Calculated properties

RPBE gives Sb/Ag(111) (single adatom, B step, triangular microfacet) (remark: the same calculation in r2SCAN+rVV10 missed its lab check on barriers) a hopping barrier on the upper terrace of 0.034 eV, a hopping barrier along the step's foot of 0.354 eV, a barrier for descending the step by a hop, from its upper edge of 0.571 eV, a Ehrlich-Schwoebel barrier by a hop (descent saddle less terrace saddle) of 0.537 eV, a barrier for descending the step by exchange, from its upper edge of 0.042 eV and a Ehrlich-Schwoebel barrier by exchange (descent saddle less terrace saddle) of 0.008 eV.

HSE06 on r²SCAN geometries predicts that an In atom (bonded to 5 O; to 6 O without the defect; 3.84 Å from the defect) at interstitial H (charge -1; as a hydroxyl; nearest metals In at 2.6 Å, Ga at 2.6 Å, In at 2.6 Å, In at 2.6 Å and Ga at 2.9 Å) in amorphous indium gallium zinc oxide with an atomic ratio of In:Ga:Zn = 3:2:1 (remark: such values missed their lab check, which had only other elements; a learned potential made the glass; it may ionize in a larger cell; metals trap two of the electrons, and in HSE06 such forms are almost never as stable as charge +1) has a quadrupole coupling C_Q of ¹¹⁵In of 292 MHz.

BEEF-vdW + harmonic transition-state theory on rescaled rev-vdW-DF2 geometries and vibrations predicts that F migration (inward) at ScSi(010) (Sc termination) (axes c < a < b, 1.7 F atoms/nm², from its most stable site on the surface to that up to 2.15 Å deep) (remark: not checked against measurements; the saddle leads to a state with a displaced host atom) has a log10 of the rate constant in s⁻¹ (200 °C) of -27.3, a log10 of the rate constant in s⁻¹ (300 °C) of -20.4 and a log10 of the rate constant in s⁻¹ (400 °C) of -15.5.

HSE06 on r²SCAN geometries predicts that a Zn atom (bonded to 4 O; 3.98 Å from the defect) at an O vacancy (charge +2; the missing O was bonded to 3 Ga; nearest metals Ga at 1.9 Å, Ga at 1.9 Å, Ga at 2.1 Å, Ga at 3.2 Å and Zn at 3.5 Å) in amorphous GaZnO_x (Ga/Zn = 2/1) (remark: such values missed their lab check; a learned potential made the glass; includes a lasting rearrangement of the glass) has a quadrupole coupling C_Q of ⁶⁷Zn of -12.7 MHz.

r²SCAN gives Y-substituted polar orthorhombic HfO2 with Y on 6.25% of cation sites and 1.56% of the O sites vacant to compensate it ((111) film at +1% biaxial strain, one quasi-random Hf30Y2O63 cell, uniform polarization reversal through the tetragonal structure) (remark: not checked against measurements; the tetragonal structure is distorted) a switching barrier of 69.5 meV per formula unit, an energy of the reversed state relative to the start, with the dopants left in place of 15.6 meV per formula unit and a spontaneous polarization (half the charge switched along c) of 45.0 μC/cm².

r²SCAN gives As on Ge's site next to S on Ge's site in diamond-cubic Ge (Fd-3m) (at the measured lattice, charge +1, atom: As with 3 Ge at 2.45 Å, part of the defect) a Bader charge of As (ground state) of -0.33 e.

r²SCAN+rVV10 predicts that a single Ga adatom on the Pt(100) surface (remark: this method missed its lab check on metal adatoms) has an adsorption energy from the free atom (negative if bound) of -5.458 eV.

r²SCAN + T-matrix and Boltzmann transport gives N_i in beta-silicon carbide (charge +1, 2 unpaired electrons, no free-carrier scattering, 1e20 defects/cm³) (remark: this method missed its lab check on dopants that give free carriers; the defect's scattering is probably a little low; leaves out scattering by the defect's spin or reorientation; may not be converged in the phonon mesh) a lattice thermal conductivity at 300 K (free paths limited by boundaries to 20 nm) of 31.0 W/(m K), a lattice thermal conductivity at 300 K (free paths limited by boundaries to 100 nm) of 70.2 W/(m K) and a lattice thermal conductivity at 300 K (free paths limited by boundaries to 1000 nm) of 129 W/(m K).

r²SCAN predicts that Ga_i in gallium phosphide (GaP) (net spin 1 μB at charge 0 and 0 μB at charge -1) (remark: one charge is never the lowest (negative U); such energies were too low in their lab check) has a vertical emission energy if radiative (electron capture at charge 0) of 0.21 eV, a vertical photoionization energy (electron release from charge -1) of 0.69 eV, a vertical emission energy if radiative (hole capture at charge -1) of 1.15 eV and a vertical photoionization energy (hole release from charge 0) of 1.64 eV.

binary-encounter-Bethe (BEB) theory on G0W0 levels//ωB97X-D3(BJ) gives gaseous AsCl3 (name: arsenic trichloride) (remark: not checked against measurements) a total electron-impact ionization cross section at 100 eV of 13.1 Å², a total electron-impact ionization cross section at 200 eV of 9.95 Å², a total electron-impact ionization cross section at 500 eV of 5.62 Å² and a total electron-impact ionization cross section at 1000 eV of 3.35 Å².

HSE06 ΔSCF on r²SCAN+rVV10 geometries predicts that a Si atom (in a molecule with no bond to the surface; bonded to 3 O and C) of intact adsorbed Si(nPr)(OMe)3 on NH2/NH-terminated β-Si3N4(0001) with 6.0 NH2 nm⁻² and 6.0 NH nm⁻² (coverage 0.67 per nm²) (remark: not checked against measurements) has a core-level Si 2p3/2 binding-energy shift (relative to Si bonded to 3 O and C in gaseous Si(nPr)(OMe)3) of -0.49 eV.

r²SCAN ΔSCF on r²SCAN+rVV10 geometries predicts that a C atom (bonded to 3 H and C; one of 2 alike) of intact adsorbed iPrOH on hydroxylated monoclinic HfO2(-111), with 2.3 terminal OH and 2.3 bridging OH per nm² (coverage 0.76 per nm²) (remark: not checked against measurements) has a core-level C 1s binding-energy shift (relative to C bonded to 3 H and C in gaseous iPrOH, a mean over 2 such atoms) of -0.45 eV, an initial-state part of the C 1s shift (relative to C bonded to 3 H and C in gaseous iPrOH, a mean over 2 such atoms) of 0.58 eV and a final-state (screening) part of the C 1s shift (relative to C bonded to 3 H and C in gaseous iPrOH, a mean over 2 such atoms) of -1.03 eV.

ωB97X-D3(BJ) predicts that the reaction of ZrCl2F2 with HF to form ZrClF3 and HCl in the gas phase has an activation entropy at 298 K and 1 bar (from separated reactants, singlet path) of -137.0 J/(mol K) and a zero-point contribution to the activation enthalpy (from separated reactants, singlet path) of -3.4 kJ/mol.

r²SCAN predicts that Al3Sc (Pm-3m) (L12 structure, in shear on (001) along [110], other stresses relaxed) has a distance between the Al-Al neighbours that the load stretches most (at 17.5% shear strain) of 3.131 Å and a distance between the Al-Al neighbours that the load stretches most (at 21% shear strain) of 3.192 Å.

GGA-PBEsol predicts that in-plane Ge diffusion at the Cu(111)/TiN(111) coincidence interface (N-terminated TiN) (matched at 4:3 surface cells, rotated by 30°, TiN strained by -2.4% and -2.4%) (remark: the same calculation in r2SCAN missed its lab check; an idealized interface) has an energy of the substitutional Ge above the most stable state of Ge there of 0.00 eV and an energy of the pair of substitutional Ge and a vacancy on Cu sites above the most stable state of Ge there of 0.21 eV.

PBE0-D3(BJ)//ωB97X-D3(BJ) gives the vapor-phase conversion of Ti(CH3)Cl3 to Ti(CH3N(CH3)NH)(CH3)Cl2 by protonolysis with (CH3)2NNH2 (byproduct HCl) (remark: the same calculation in ωB97M-V missed its lab check on transition metals' reaction enthalpies) a reaction enthalpy at 298 K of 16.1 kJ/mol.